Compound; Space group; System; Functional; Remark; Result
Ga5AsSb4; I-4; (100) surface, thickness t = 19.0 Å; DFT-PBEsol; -; "mean NN distance 2.581 angstrom; z_max − z_min of the slab's atomic positions 18.07 angstrom; shortest interatomic distance 2.463 angstrom"
ScAlSb2; R3m; (11-20) surface, 8.9 Å film; DFT-PBE; doubtful: the cells may differ in a second way, such as a distortion that only some of them made, so their differences needn't come from the stated change; specific surface energy 0.35 J m⁻²
AgIn2; P-3m1; (10-11) surface, thickness t = 10.7 Å; DFT-PBE; -; "mean NN distance 2.886 angstrom; z_max − z_min of the slab's atomic positions 10.34 angstrom; shortest interatomic distance 2.814 angstrom"
3R delafossite CuYO2; -; (11-20) surface, thickness t = 3.5 Å; DFT-PBE; -; E_vac − E_VBM 4.90 eV